{"formula": "NdCrOSe2", "sg": "C2/m", "xc": "DFT (r2SCAN)", "mean on site force constant (Nd) [N/m]": 153, "mean on site force constant (Cr) [N/m]": 182, "mean on site force constant (O) [N/m]": 160, "mean on site force constant (Se) [N/m]": 122}
{"formula": "MnZrSe3", "sg": "P21/m", "case": "600 K", "xc": "r2SCAN+rVV10", "frequency below which heat is carried in 100 nm grains (50%) [cm-1]": 47, "frequency below which heat is carried in 100 nm grains (90%) [cm-1]": 143}